Computed values

Compound & Space group & Case & Theory & Calculated band gap [eV] \\
\hline
orthorhombic K$_{2}$PtSe$_{2}$ & Immm & - & DD-PBE0 & 2.21 \\
tetragonal SbScZn$_{2}$ & I4/mmm & keeping the ScAu$_{2}$Sb lattice & mBEEF & 0.00 \\
triclinic AlAs$_{2}$Ga$_{3}$PSb & P1 & - & HSE06 & 1.42 \\
KVBr4Cl2 & I-4m2 & - & r²SCAN & 0.67 \\